{"formula": "ordered In0.5Ga0.5Se0.5Te0.5", "sg": "P3m1, trigonal", "case": "two-dimensional (2D) nanosheet, 2L", "xc": "PBEsol+D3", "remark": "doubtful", "conduction band minimum below the vacuum level [eV]": 5.08}
{"formula": "(0001) LaMg3 surface", "sg": "P6_3/mmc, hexagonal", "case": "7.9 Å slab", "xc": "vdW-DF-C09", "calculated VBM–CBM gap [eV]": 0.00, "lab value": "bulk LaMg3 (Fm-3m): band gap 0 eV (a metal, no gap)"}
{"formula": "(110) Al5NiRh2Ru2 surface", "sg": "P4mm, tetragonal", "case": "8.4 Å slab", "xc": "r2SCAN", "surface energy per unit area [J m⁻²]": 2.22}
{"formula": "(11-20) AgScSn surface", "sg": "P-6m2, hexagonal", "case": "9.3 Å slab", "xc": "vdW-DF", "remark": "doubtful: it includes the strain energy of another functional's geometry", "surface energy per unit area [J m⁻²]": 0.90}
{"formula": "ordered In0.8Al0.2Sb", "sg": "I-4m2, tetragonal", "xc": "PET-OMat-S (machine-learned potential)", "volume per atom [Å^3/atom]": 35.2}
{"formula": "(001) AlMnSi surface", "sg": "P4/nmm, tetragonal", "case": "22.8 Å slab", "xc": "LDA", "remark": "doubtful: it includes the strain energy of another functional's geometry", "surface energy per unit area [J m⁻²]": 1.87}
{"formula": "Ca3Ir2Zn3", "sg": "Cmcm, orthorhombic", "xc": "MACE-MPA-0 (machine-learned potential)", "bulk modulus K [GPa]": 53}
{"formula": "Ga4Pt3Y2Zn", "sg": "P-4m2, tetragonal", "case": "neutral yttrium vacancy, cell size N_atoms = 30", "xc": "r2SCAN", "DOS near E_F (about ±0.4 eV) [states/eV per atom]": 0.481}
{"formula": "nickel disilicide", "case": "(311)-oriented slab, thickness ≈ 15 Å, Sn substituted for the outermost Si", "xc": "HSE06", "calculated VBM–CBM gap [eV]": 0.00}
{"formula": "AgI6NaTe", "sg": "R3, rhombohedral", "xc": "LDA", "remark": "doubtful: it includes the strain energy of another functional's geometry", "E_mix (ref. Ag2TeI6 and Na2TeI6, both R-3) [meV per atom]": 3.832}
{"formula": "Cs2Se4TlV", "sg": "I-42m, tetragonal", "xc": "optPBE-vdW", "remark": "doubtful", "harmonic mean of the directional hole effective masses [m_0]": 1.595}
{"formula": "BaNiO8Se2", "sg": "R-3, rhombohedral", "case": "neutral oxygen vacancy (3-fold site), cell size N_atoms = 36", "xc": "r2SCAN", "net spin magnetisation per cell [μ_B]": 6, "largest single-site spin moment (m_max) [μ_B]": 1.704}
{"formula": "calcite-type ytterbium borate", "case": "silicon-on-boron substitution, 1 out of 8", "xc": "HSE06", "remark": "4f levels left out; 4f moments left out", "calculated largest energy gap near the Fermi level [eV]": 2.899, "calculated energy gap between occupied and unoccupied states [eV]": 2.709, "net spin magnetisation per cell [μ_B]": 1, "largest single-site spin moment (m_max) [μ_B]": 0.266}
{"formula": "D03 Fe3Ga", "sg": "Fm-3m", "case": "As substituting for Fe (next to 4 Fe and 4 Ga), 1 in 24", "xc": "r2SCAN+rVV10", "ΔE_sub [eV]": 0.77}
{"formula": "Co2Ta", "sg": "Fd-3m, cubic", "case": "chromium-on-cobalt substitution, 1 out of 16", "xc": "SevenNet-l3i5 (machine-learned potential)", "ΔE_sub [eV]": -0.06}
{"formula": "Cu4In3Sn", "sg": "Pmm2, orthorhombic", "case": "lead-on-indium substitution (site 2 of 3), 1 out of 12", "xc": "r2SCAN", "ΔE_sub [eV]": 0.35}